* HfO₂:(Al,V) in the polar Pca2₁ phase, on 3.12% and 3.12% of cation sites respectively, zero stress, one Hf₃₀AlVO₆₄ SQS supercell, best unconstrained minimum-energy path found for switching 32 f.u.: r2SCAN+rVV10 volume per cation site at the transition state 33.09 Å^3, calculated band gap (at the transition state) 2.6 eV
* wurtzite GaN with Zn on 16.7% of the cation sites and Hf on 16.7% of the cation sites, (0001) film at -2% biaxial strain, one quasi-random Ga32Zn8Hf8N48 cell, uniform polarization reversal through the layered hexagonal structure: r2SCAN+rVV10 volume per cation site at the transition state 23.21 Å^3, c/a (TS) 1.646, calculated band gap (at the transition state) 1.7 eV
* Mg-doped polar orthorhombic (Pca2_1) HfO₂ with Mg on 3.12% of cation sites, compensating vacancies on 1.56% and uncompensated vacancies on 1.56% of the O sites, 0 GPa, one Hf₃₁MgO₆₂ quasirandom supercell, spatially uniform +P to −P switching, tetragonal pathway: r2SCAN+rVV10 volume per cation site at the transition state 33.08 Å^3, calculated band gap (at the transition state) 2.1 eV
* polar orthorhombic (Pca21) Hf0.5Zr0.5O2, (101) film at -1% biaxial strain, one quasi-random Hf16Zr16O64 cell, uniform polarization reversal through the tetragonal structure: r2SCAN+rVV10 volume per cation site at the transition state 33.22 Å^3, calculated band gap (at the transition state) 5.0 eV
* antipolar o-Hf₀.₅Zr₀.₅O₂ (Pbca) with 3.12% Ba cation substitution compensated by 1.56% vacancies on the O sublattice, on a (001) polar-phase template at -2% epitaxial strain, in its own energetically favored orientation, one Zr₁₆Hf₁₅BaO₆₃ quasirandom configuration: r2SCAN+rVV10 volume per cation 33.65 Å^3, in-plane film stress, averaged over the two in-plane directions (tensile > 0) 0.1 GPa
* layered hexagonal (held flat) Al0.67Sc0.33N with Zn on 4.17% of the cation sites and O on 4.17% of the anion sites, stress-free, one quasi-random Al30Sc16Zn2N46O2 cell: r2SCAN+rVV10 volume per cation 21.93 Å^3, c/a ratio 1.259
* zinc blende AlN with Be on 4.17% of the cation sites and Zr on 4.17% of the cation sites, stress-free, one quasi-random Al44Be2Zr2N48 cell: r2SCAN+rVV10 volume per cation 20.99 Å^3
* polar Pca2₁ Hf₀.₅Zr₀.₅O₂ containing Er on 6.25% of cation sites together with compensating O-site vacancies on 1.56% of O sites, on a (111) polar-phase template at +2% epitaxial strain, in its own energetically favored orientation, one Hf₁₅Zr₁₅Er₂O₆₃ quasirandom configuration: r2SCAN+rVV10 volume per cation 34.58 Å^3, in-plane film stress, averaged over the two in-plane directions (tensile > 0) 6.4 GPa
* wurtzite-type Al₀.₇₅Sc₀.₂₅N with charge-balanced vacancy concentrations of 2.08% on the cation sublattice and 2.08% on the N sublattice, zero pressure, single Al₃₅Sc₁₂N₄₇ SQS realization, uniform (no nucleation or domain walls) switching through the layered hexagonal structure: r2SCAN+rVV10 volume per cation site at the transition state 21.37 Å^3, c/a (TS) 1.285, calculated band gap (at the transition state) 1.6 eV
* polar orthorhombic (Pca21) HfO2 with Mg on 6.25% of the cation sites and compensating vacancies on 3.12% of the O sites, (001) film at -2% biaxial strain, one quasi-random Hf30Mg2O62 cell: r2SCAN+rVV10 volume per cation 32.16 Å^3, mean polar displacement of the anions from their fluorite sites 0.254 Å, in-plane film stress, averaged over the two in-plane directions (tensile > 0) -9.7 GPa
* (Zn, Zr) co-doped layered hexagonal AlN with 8.33% Zn and 8.33% Zr on the cation sites, layers held flat, film constrained in plane to the (0001) net of the wurtzite phase, equibiaxial strain -2%, alloy modeled by one Al₄₀Zn₄Zr₄N₄₈ SQS: r2SCAN+rVV10 volume per cation 19.53 Å^3, c/a ratio 1.512, in-plane film stress, averaged over the two in-plane directions (tensile > 0) -41.4 GPa
* w-AlN with 12.5% of the cation sites occupied by Mg and 12.5% by Hf (dopants in every other c-plane only), stress-free Al₃₆Mg₆Hf₆N₄₈ supercell, lowest-barrier unconstrained polarization reversal pathway found in 48 f.u.: r2SCAN+rVV10 volume per cation site at the transition state 22.73 Å^3, c/a (TS) 1.598, calculated band gap (at the transition state) 3.0 eV
* rock salt AlN with P on 4.17% of the anion sites, stress-free, Al48P2N46 cell: r2SCAN+rVV10 volume per cation 17.08 Å^3
* polar Pca2₁ HfO₂ containing Sc on 6.25% of cation sites together with compensating O-site vacancies on 1.56% of O sites, (111) film biaxially strained by +1%, one Hf₃₀Sc₂O₆₃ SQS, P reversal in 32 f.u., lowest path found, path unconstrained: r2SCAN+rVV10 volume per cation site at the transition state 33.31 Å^3, calculated band gap (at the transition state) 4.2 eV
* zinc blende GaN with Sr on 16.7% of the cation sites and Sn on 16.7% of the cation sites, stress-free, one quasi-random Ga32Sr8Sn8N48 cell: r2SCAN+rVV10 volume per cation 26.42 Å^3
* layered hexagonal (held flat) ZnO with Co on 4.17% of the cation sites, stress-free, one quasi-random Zn46Co2O48 cell: r2SCAN+rVV10 volume per cation 22.40 Å^3, c/a ratio 1.301, N↑ − N↓ spin moment per cell, starting from parallel spins 6 Bohr magnetons